| Formula | Functional | Calculated min. direct gap [eV] |
|---|---|---|
| orthorhombic strontium uranate | HSE | 4.04 |